Computed values

## BaSrF$_2$I$_2$, ultrathin sheet
r²SCAN results
remark: doubtful: the cell and its end members may not have kept one structure
energy of mixing from SrFI and BaFI as such sheets: 9.908 meV/atom